Crystal & Space group & Method & Result \\
\hline
C7H6Cl2O3S & #2 & r2SCAN+rVV10 & average atomic basin volume of carbon from Bader analysis 7.2 Å3; average atomic basin volume of hydrogen from Bader analysis 5.3 Å3; average atomic basin volume of oxygen from Bader analysis 17.6 Å3; average atomic basin volume of sulfur from Bader analysis 26.1 Å3; average atomic basin volume of chlorine from Bader analysis 30.7 Å3 \\
Sn2Au3Y2 & #166 & r2SCAN & CIELAB lightness L* 81; a* value 0.00; CIE b* 3; CIELAB chroma 3 \\
RbFeMo2O8 & P-3 & r2SCAN+U & VB1–VB2 splitting in the spin channel of the VBM 0.01 eV \\
HgAg2Cl2F2 & #12 & r2SCAN & b-axis hole effective mass 0.80 m_0; hole effective mass at 16° from the a axis 3.1 m_0; m* of holes at 16° from the normal to (001) 22 m_0 \\
Zn2LiNaF6 & #15 & r2SCAN & Li–F nearest-neighbor distance 1.84 angstrom; Zn–F nearest-neighbor distance 1.87 angstrom; Na–F nearest-neighbor distance 2.32 angstrom \\
IrPt3Si4 & Pm & r2SCAN & theoretical energy gap including spin-orbit interaction 0.00 eV \\
Sc3Pt4In4 & Immm & r2SCAN & absorption cross section per unit volume of a small sphere in water from 400 to 700 nm 20 μm²/μm³; absorption cross section per unit volume of a small sphere in water from 700 to 1350 nm 4.1 μm²/μm³ \\
silver bismuth telluride & #62 & r2SCAN+rVV10 & Ag 4d electron count per atom (filled states) 9.9; Ag 4d-band center vs. VBM (occupied states) -3.90 eV; Bi 6s electron count per atom (filled states) 2.0; Bi 6s-band center vs. VBM (occupied states) -10.74 eV; Bi 6p electron count per atom (filled states) 2.6; Te 5s electron count per atom (filled states) 1.8 \\